First-principles data

1. Mg1 Sn2 Y1 [I-42m]: TM N(E) within ~0.4 eV of EF 0.289 states/eV per atom
2. ordered Zn4Al0.5Ga0.5 [C2/m]: r²SCAN N(E) within ~0.4 eV of EF 0.278 states/eV per atom, largest normal-mode wavenumber at the simulation cell's Brillouin-zone center 317.6 1/cm
3. Hf3TaS7Se [P3m1]: BEEF-vdW (remark: doubtful) N(E) within ~0.4 eV of EF 0.228 states/eV per atom
4. ordered ZrPdCuGa0.5Al0.25In0.25 [I-42m]: LDA N(E) within ~0.4 eV of EF 0.417 states/eV per atom
5. 4Hb-tantalum(IV) sulfide, nitrogen on the sulfur site (N(S)) (site 1 of 2), substituted fraction x = 1/24: HSE03 N(E) within ~0.4 eV of EF 0.458 states/eV per atom
6. β-molybdenum digermanide, sodium on the germanium site (Na(Ge)), substituted fraction x = 1/18: r²SCAN+SOC N(E) within ~0.4 eV of EF 0.366 states/eV per atom
7. Ga1 Pd9 Ta2 [P4/mmm], neutral palladium vacancy (V(Pd)) (site 3 of 4), 24-atom simulation cell: r²SCAN N(E) within ~0.4 eV of EF 0.604 states/eV per atom
8. HfTa4VC4 [P2/m], B substituting for C (next to 2 Hf, 3 Ta and 1 V), 1 in 16: HSE06 N(E) within ~0.4 eV of EF 0.235 states/eV per atom
9. Cu3 La2 Si1 [P63/mmc]: HSE06 N(E) within ~0.4 eV of EF 0.322 states/eV per atom
10. ordered InP0.6As0.4 [C2/m], tin on the phosphorus site (Sn(P)) (site 2 of 2), substituted fraction x = 1/9: LDA N(E) within ~0.4 eV of EF 0.467 states/eV per atom
11. calcium iridate [P6322], antimony on the iridium site (Sb(Ir)), substituted fraction x = 1/6: MS0 N(E) within ~0.4 eV of EF 0.407 states/eV per atom
12. Ni3 Ta1 [P63/mmc], vanadium on the tantalum site, substituted fraction x = 1/6: HSEsol N(E) within ~0.4 eV of EF 0.317 states/eV per atom
13. Al3 Hf1 Sc1 Zn1 [R3m]: PBEsol N(E) within ~0.4 eV of EF 0.621 states/eV per atom, energy relative to the composition-weighted average of Sc2ZnAl3 and Hf2ZnAl3 in their R-3m forms 19.61 meV atom⁻¹
14. Ca3 Cu1 [P4/mmm]: r²SCAN+SOC N(E) within ~0.4 eV of EF 0.875 states/eV per atom
15. La8Sn5P [I-4], Sb substituting for Sn (site 1 of 2), 1 in 10: PBEsol N(E) within ~0.4 eV of EF 0.750 states/eV per atom
16. Ag2 Al9 Cu2 Ni2 [P3m1], neutral aluminum vacancy (V(Al)) (site 6 of 9), 45-atom simulation cell: HSE06 N(E) within ~0.4 eV of EF 0.170 states/eV per atom
17. B6 Sc2 Ti1 [P-31m]: r²SCAN+SOC N(E) within ~0.4 eV of EF 0.255 states/eV per atom
18. CuAl2-type dichromium boride, oxygen on the boron site (O(B)), 25% O-doped: TASK N(E) within ~0.4 eV of EF 0.792 states/eV per atom
19. TiCoAl2 [P4/mmm], neutral Co vacancy, 32-atom cell: PBEsol N(E) within ~0.4 eV of EF 0.733 states/eV per atom
20. Ag1 Ca1 La1 Si3 [Fmmm], gallium on the silicon site (Ga(Si)) (site 1 of 2), substituted fraction x = 1/12: optB88-vdW N(E) within ~0.4 eV of EF 0.349 states/eV per atom
21. NiAs-type scandium monotelluride [P63/mmc], manganese on the scandium site (Mn(Sc)), substituted fraction x = 1/18: HSE06 N(E) within ~0.4 eV of EF 0.511 states/eV per atom, degree of spin polarisation around EF -2.47 %, largest local magnetic moment (spin contribution) 4.506 μB
22. Al3 Pd2 Pt1 Zr3 [P31m]: HSE06 (remark: doubtful: it relaxed to a cell whose proportions differ from the given one's by over 8%) N(E) within ~0.4 eV of EF 0.322 states/eV per atom
23. Al3 C1 [R-3m], silicon on the aluminum site (Si(Al)) (12-fold site), substituted fraction x = 1/21: HSEsol N(E) within ~0.4 eV of EF 0.191 states/eV per atom
24. Al3 Mo4 [I4/mmm], lead on the aluminum site (Pb(Al)) (next to 8 Al and 6 Mo), substituted fraction x = 1/15: r²SCAN+SOC N(E) within ~0.4 eV of EF 0.478 states/eV per atom